First-principles data

Crystal & Space group & Functional & Remark & Pugh's ductility index (B/G) & vl [km s⁻¹] & Shear wave velocity [km s⁻¹] & Average sound velocity [km s⁻¹] & θD [K] & Minimum lattice contribution to the thermal conductivity [W/mK] \\
\hline
Zr6CrTe2 & P-62m & r2SCAN & metallic, and in good metals electrons carry most of the heat & 2.13 & 4.90 & 2.63 & 2.94 & 313 & 0.73 \\